With r2SCAN meta-GGA, we obtain for SrC2O2N2 in R3c a density of 3.32 g/cm³.
Calculations on Y2Pt6B in #225 with r2SCAN meta-GGA (remark: elastically unstable) yield a density of 15.3 g/cm³.
Calculations on PuNi5 in P6/mmm with r2SCAN meta-GGA yield a density of 11.2 g/cm³. As measured, it has a density of 10.8 g/cm³ (CaZn5 type, X-ray).
With r2SCAN meta-GGA, we obtain for La4RhAg3 in #123 a density of 7.72 g/cm³.
With r2SCAN meta-GGA, we obtain for CaYAl3O7 in #35 a density of 3.59 g/cm³.
With r²SCAN+rVV10, we obtain for PdC6N4H8Cl2 in P-1 a density of 2.28 g/cm³.
With r²SCAN+U+rVV10, we obtain for Co(N2H5)2(SO4)2 in #2 a density of 2.51 g/cm³.
With r²SCAN+rVV10, we obtain for Hf(H2PO4)(PO4)·2H2O in #4 a density of 3.20 g/cm³.
With r2SCAN meta-GGA, we obtain for PrTiGe in #129 a density of 6.25 g/cm³.
With r2SCAN meta-GGA, we obtain for BaMgAu in #189 a density of 6.71 g/cm³.
With r2SCAN meta-GGA, we obtain for Sr4V2O9 in #165 a density of 4.66 g/cm³.
With r2SCAN meta-GGA, we obtain for Sr2ScNbO6 in #12 a density of 5.18 g/cm³.
With r2SCAN meta-GGA, we obtain for Ta6MnRu5 in #71 a density of 14.7 g/cm³.
Calculations on InGa2Sn3 in Pn-3m with r2SCAN meta-GGA (remark: elastically unstable) yield a density of 6.39 g/cm³.
Calculations on AgGe2SbTe4 in Fmm2 with r²SCAN+rVV10 yield a density of 6.63 g/cm³.
With r2SCAN meta-GGA, we obtain for La2AsN in P4/nmm a density of 6.08 g/cm³.
With r²SCAN+rVV10, we obtain for (H3O)SO3F in #62 a density of 2.23 g/cm³.
With r2SCAN meta-GGA, we obtain for La3Cu2In4 in #12 a density of 7.13 g/cm³.
Calculations on La5AuSe8 in #82 with r²SCAN+rVV10 yield a density of 6.88 g/cm³.
Calculations on CePt3Al2 in #191 with r2SCAN meta-GGA yield a density of 12 g/cm³.
With r²SCAN+rVV10, we obtain for LiAt (lithium astatide) in #186 a density of 5.09 g/cm³.
Calculations on CaNiOTe in #11 with r2SCAN meta-GGA yield a density of 5.45 g/cm³.
Calculations on BiMn2GaS6 in P21/m with r2SCAN meta-GGA yield a density of 4.48 g/cm³.
Calculations on Zr2ZnGa in #123 with r2SCAN meta-GGA yield a density of 7.13 g/cm³.